Calculated properties

| formula | space group | case | functional | remark | result |
|---|---|---|---|---|---|
| all-amorphous Al2O3-on-InGaZn4O7 stack | - | O atom (bonded to 2 Al at 1.78 to 1.92 Å and 2 Zn at 2.02 to 2.15 Å; 2.7 Å from the defect's centre; 0.2 Å into the amorphous Al2O3 from the interface) at an O vacancy with added F (charge +1; 2.1 Å into the amorphous Al2O3 from the interface) in a stack | HSE06 ΔSCF | atoms' shifts narrowly missed their lab check; one small model of the interface | O 1s core-level shift relative to the same atom in the defect-free structure 0.56 eV |
| a free-standing (110) film of 8 cation layers cut from monoclinic (P21/c) Hf0.5Zr0.5O2 | - | Hf and Zr in alternate planes, with 1 × (O replaced by 2 Cl) on each face per 38 Å² cell | one-shot HSE06 on r2SCAN+rVV10 orbitals and geometries | not checked against measurements; the k-mesh can miss a band edge | E_EA from the bulk CB edge on the high-vacuum-level side of the film 4.13 eV; electron affinity χ of the lower-E_vac face, referenced to the bulk conduction band minimum 3.98 eV |
| MnP-type NiSi with Ti substituted on Ni sites at the (111) twin boundary | - | solute at the Ni site with the most free volume, 1 atom per 1.14 nm² | r²SCAN | not checked against measurements | impurity segregation energy with respect to a substitutional lattice site in bulk NiSi (negative if bound) -1.51 eV |
| the aqueous cleavage of the Al-N bond of AlF2(H2O)-NHAl(OH)2(H2O) (a cluster model of AlN) by acid hydrolysis with H3O⁺ | - | 3 further explicit waters, etchant at 1 mol/L, hydrolysis | B3LYP-D4/C-PCM | this method missed its lab check; the metal has fewer neighbors than in many solids, so may react far more easily than its film; the metal may hold too few waters; ωB97M-V's barriers on metals are below measured ones; forms with a further bridge, which can be much lower, were left out | free-energy increase ΔG at 25 °C between the two states identified by ωB97M-V as setting the barrier 52.0 kJ/mol |
| W/o-HfO2/W stack in short circuit ((001)-oriented Pca2_1 film, (110)-oriented metal) | - | 8 cation planes thick, bcc W strained to fit the film, abrupt single-domain model, polarization counted from cubic fluorite, with 1 O added for each outermost cation at its top interface, polarized toward the top interface | r2SCAN+rVV10 | not checked against measurements | P_z(mid-film structure) − P_z(cubic fluorite) at zero field 54.3 μC/cm²; D-field in the middle of the film 54.4 μC/cm²; strain normal to the interface at the film's mid-thickness, taking bulk with the same in-plane lattice as zero 0.0 %; mean out-of-plane polar cation–anion displacement δ_z in the bulk crystal 0.29 Å |
| SiH2I2 adsorbate on the Si-terminated (011) surface of PtSi (axis setting b < a < c) precovered with 5.1 F atoms per nm² | - | 1.58 nm² of surface per periodic cell | rev-vdW-DF2 | it may split as it lands | total net Bader charge summed over the adsorbate atoms 0.15 e; change in surface work function after adsorption -0.31 eV; highest-frequency harmonic mode of the adsorbate 2202 1/cm |
| bare rutile-phase SnO2(110) slab | - | ligand transfer O* + CF4 → O-CF3* + F*, which hands F to a top Sn atom (originally bonded to 5 O), simulation cell with a 1.29 nm² cross-section parallel to the surface | r2SCAN+rVV10 | sensitive to the slab's thickness | zero-point energy correction to the activation barrier, relative to the adsorbed state -0.03 eV; zero-point energy correction to the transition-state energy, relative to the separated reactants -0.01 eV; zero-point correction to the adsorption energy before reaction 0.02 eV; zero-point vibrational energy correction to the reaction energy, separated reactants to product 0.02 eV |
| amorphous indium zinc oxide with an atomic In:Zn ratio of 1:2 | - | O atom (neighbours Zn at 2.05 Å (which has 5 O), Zn at 2.08 Å (4 O), Zn at 2.09 Å (4 O), Zn at 2.11 Å (5 O), Zn at 2.36 Å (6 O)), quenched sample no. 3, free of defects, convolved with a 1 eV broadening function, energies calibrated on the observed peak of ZnO | r2SCAN with half a core hole | not checked against measurements; a learned potential made the glass | O K-edge absorption cross section at the 1st of 3 peaks 1.49 Mb; oxygen K-edge photoabsorption cross section at peak 2 of 3 0.82 Mb; O K-edge absorption cross section at the 3rd of 3 peaks 0.45 Mb |
| β-Si3N4(0001) carrying OH at 6.0 per nm² and NH at 6.0 per nm², with 4.0 OH per nm² converted to Br | - | simulation cell with a 1.50 nm² cross-section parallel to the surface | r2SCAN+rVV10 | from a provisional projection; the starting surface has a lower form | mean Br-Si ICOHP for added Br bonded to 1 Si -6.53 eV; mean Br-Si bond order (ICOBI) for added Br bonded to 1 Si 0.85 |
| 3C-SiC | F-43m | Sc on Si's site, net spin 1 μB at charge 0 and 0 μB at charge -1 | HSE | such energies were too low in their lab check | vertical luminescence energy for conduction-band electron capture, initial defect charge 0 1.18 eV; vertical absorption energy for exciting an electron from the defect at charge -1 to the conduction band 2.08 eV; vertical emission energy for recombination of a valence band hole with the defect in charge state -1 0.15 eV; vertical photoionization energy for hole emission from charge state 0 1.05 eV |
| VSi2 | #180 | O trapped at a vacancy of V | r2SCAN+rVV10 on rescaled r2SCAN geometries | not checked against measurements | log₁₀ c_v for 50% O trapping at 100 °C (c_v in vacancies per host atom) -25.9; log₁₀ c_v for 50% O trapping at 400 °C (c_v in vacancies per host atom) -14.6; log₁₀ c_v for 50% O trapping at 800 °C (c_v in vacancies per host atom) -9.3 |
| a 5-atom Ta cluster on monolayer MoSe2 | - | lowest form found, unreacted with the surface | r2SCAN+rVV10 | this method missed its lab check; a larger cell may hold a lower, longer shape; rests on an intact structure that is metastable against reacting with the surface | E_b/n relative to isolated adatoms (positive = attractive) 2.71 eV; adatom detachment energy (one atom, final state an isolated adatom) 3.54 eV; excess energy per atom relative to the bulk metal 3.09 eV; binding energy per atom relative to free atoms (positive = bound) 5.21 eV; E_3 + E_2 − E_N (adsorbed clusters, N the total number of atoms) 5.33 eV |